Simulation summary

compound & space group & functional & energy of mixing from LaF3 and LaH3 in the P63/mmc structure [meV/atom] \\
\hline
LaH2F & P63mc & PET-MAD-S 1.6 (machine-learned potential) & 43.20 \\